bare GaAs(110) | HSE06//r²SCAN+rVV10 (remark: a thin slab's edges, which may be those of its other face) | valence band maximum relative to the vacuum level -5.33 eV | conduction band minimum relative to the vacuum level -4.00 eV
gas-phase dissociation SnCl3(SMe) → SnCl3 + SMe | ωB97M-V//ωB97X-D3(BJ) (remark: not checked against measurements) | bond dissociation energy at 0 K 2.73 eV
near-interface Si dangling bond with two C and one N back-bonds at nitrided SiO2 on 4H-SiC(11-20), 0.6 Å into the 4H-SiC from interface 1, total charge 0, reaction: Si• + HCl → Si-Cl + H | r²SCAN + transition-state theory with a kT/h prefactor (remark: one path at one site in one model; the products have a lower arrangement; not checked against measurements) | log10 of the zero-point-corrected reverse rate per second (at 125 °C) 6.2 | log10 of the zero-point-corrected reverse rate per second (at 400 °C) 9.2
amorphous SiO$_{2}$ surface with 4.1 OH groups per square nanometer, reaction O-H* + InMe3 → O-InMe2* + CH4 (first ligand exchange), 1.45 nm² supercell | transition-state theory on rev-vdW-DF2//r²SCAN+rVV10 (remark: r2SCAN+rVV10 missed its lab check on barriers; one patch of a glass that a learned potential made) | log10 of the rate of crossing the barrier in s⁻¹ (from the gas at 1 Torr, per free site, 400 °C) 4.5